DFT results

According to r2SCAN+rVV10, IO3 [P-1] has an elastic constant (C45) of 2.8 GPa, an elastic constant (C46) of -3.0 GPa and an elastic constant (C56) of 2.5 GPa.

According to r2SCAN+rVV10, C11H11CuNO7 [P-1] has an elastic constant (C11) of 28.0 GPa, an elastic constant (C12) of 31.4 GPa, an elastic constant (C13) of 9.4 GPa, an elastic constant (C22) of 63.0 GPa, an elastic constant (C23) of 18.7 GPa and an elastic constant (C33) of 45.9 GPa.

According to r2SCAN+rVV10, Ga3AsTeSe2 [Cm] has an elastic constant (C44) of 36.1 GPa, an elastic constant (C55) of 23.6 GPa, an elastic constant (C66) of 16.7 GPa, an elastic constant (C15) of -9.5 GPa, an elastic constant (C25) of 3.0 GPa and an elastic constant (C35) of -13.7 GPa.

According to r²SCAN, La3CuAl3Sn2 [P-62m] has an elastic constant (C11) of 85.0 GPa, an elastic constant (C12) of 50.2 GPa, an elastic constant (C13) of 49.7 GPa, an elastic constant (C33) of 123 GPa and an elastic constant (C44) of 62.1 GPa.

According to r²SCAN, Sr3Au4Al2 [C2/m] has an elastic constant (C44) of 15.6 GPa, an elastic constant (C55) of 19.5 GPa, an elastic constant (C66) of 22.0 GPa, an elastic constant (C15) of 2.8 GPa, an elastic constant (C25) of -3.7 GPa and an elastic constant (C35) of -3.3 GPa.

According to r²SCAN, Ce2Mo2C3 [C2/m] has an elastic constant (C44) of 93.7 GPa, an elastic constant (C55) of 99.5 GPa, an elastic constant (C66) of 97.0 GPa, an elastic constant (C15) of 15.1 GPa, an elastic constant (C25) of -8.1 GPa and an elastic constant (C35) of 22.9 GPa.

According to r²SCAN, HfPd5Pt6 [P2/m] has an elastic constant (C44) of 53.3 GPa, an elastic constant (C55) of 71.8 GPa, an elastic constant (C66) of 73.0 GPa, an elastic constant (C15) of 21.6 GPa, an elastic constant (C25) of -25.3 GPa and an elastic constant (C35) of 13.7 GPa.

At the r²SCAN level, TmAuGe [P63mc] shows an elastic constant (C11) of 189 GPa, an elastic constant (C12) of 107 GPa, an elastic constant (C13) of 62.0 GPa, an elastic constant (C33) of 145 GPa and an elastic constant (C44) of 62.2 GPa.